DFT results

Q: What does DFT (PBEsol) give for neutral Pb on the Cu site in CuPbF6 [P-1, no. 2] (simulation box of 32 atoms)?
A: The net spin moment of the cell is 3 μB and the largest spin moment on one atom is 0.773 μB.

Q: What does r2SCAN meta-GGA give for a neutral missing Si atom in ThCo9Si2 [I4_1/amd, no. 141] (simulation box of 24 atoms) (remark: doubtful)?
A: The net spin moment of the cell is 26.7 μB.

Task: estimate the DFT (PBEsol) result for a substitutional Cu impurity at the Mg site in huanzalaite (MgWO4) (1 of 4 replaced).
Answer: net spin moment of the cell 1 μB and largest spin moment on one atom 0.630 μB

Q: What does WC give for a substitutional Lu impurity at the Sr site (site 2 of 2) in Sr2GeS4 [P2_1/m, no. 11] (1 of 8 replaced)?
A: The net spin moment of the cell is 0.994 μB and the largest spin moment on one atom is 0.212 μB.

Q: What does rMS-RPBEl give for a substitutional Er impurity at the Nb site in wolframite-type ScNbO4 [P2/c, no. 13] (1 of 4 replaced)?
A: The net spin moment of the cell is 5 μB and the largest spin moment on one atom is 3.062 μB.

Q: What does DFT (PBEsol) give for a substitutional S impurity at the I site (next to 4 K and 2 Na) in K3Na2I5 [Immm, no. 71] (1 of 15 replaced)?
A: The net spin moment of the cell is 1 μB.

Q: What does SCAN give for a substitutional As impurity at the S site in KHS [Cmcm, no. 63] (1 of 8 replaced)?
A: The net spin moment of the cell is 1 μB and the largest spin moment on one atom is 0.369 μB.

Q: What does DFT (PBEsol) give for a neutral P-on-Ga antisite (site 2 of 3) in In3Ga3P5As [P3m1] (36-atom cell) (remark: doubtful)?
A: The net spin moment of the cell is 0.123 μB and the largest spin moment on one atom is 0.015 μB.